| crystal | space group | system | functional | remark | γ_surf [J m⁻²] |
|---|---|---|---|---|---|
| HfZrO₄ | P2₁2₁2₁, No. 19 | (111) slab | r²SCAN | - | 1.64 |
| cherepanovite (RhAs) | - | (001) slab | r2SCAN+rVV10 | - | 1.18 |
| ZrRhGe | Pnma, No. 62 | (201) slab | r²SCAN | - | 2.00 |
| IrAsSe | R-3 | (01-12) surface | r2SCAN+rVV10 | - | 1.56 |
| zinc-blende BeS | F-43m | (110) surface | r2SCAN+rVV10 | - | 0.87 |
| Hf₉N₄S₈ | P3̄m1, No. 164 | (011̄1) slab | r²SCAN | - | 0.84 |
| AgFe(CO3)(SeO3) | R3 | (01-18) surface | r2SCAN+U+rVV10 | perhaps lowered by a distortion | 0.59 |
| Sr10Ca2Ga4Al10O32Te | I-4 | (130) surface | r²SCAN | - | 1.06 |